Q: What does HSE06 give for Mg$_{2}$AlNbO$_{6}$ in Fm$\bar{3}$m, no. 225?
A: The mean atomic volume is 11 Å^3/atom.

Q: What does HSE06 give for SnB$_{2}$TiSe$_{6}$ in R$\bar{3}$, no. 148?
A: The D$_{calc}$ is 4.678 g/cc, the mean NN distance is 2.113 angstrom, the a is 6.323 angstrom, the lattice parameter c is 20.36 angstrom and the mean radius of the first coordination shell around the selenium site is 1.947 angstrom.

Q: What does HSE06 give for ScHfSnN in P$\bar{3}$m1, no. 164?
A: The theoretical band gap is 0.0 eV.

Task: estimate the PBEsol result for AlB$_{3}$As$_{2}$P$_{2}$ in Fmm2, no. 42.
Answer: hole effective mass (harmonic mean over directions) 0.246 mₑ, largest normal-mode wavenumber at the simulation cell's Brillouin-zone center 700.6 1/cm, ΔE$_{mix}$ vs. P$\bar{4}$m2 B$_{2}$AsP and P$\bar{4}$m2 Al$_{2}$AsP 171.2 meV per atom, arithmetic mean of the Voigt and Reuss shear moduli 94.76 GPa, Young's modulus E in the Hill approximation 227.5 GPa and isotropic Poisson ratio (VRH) 0.200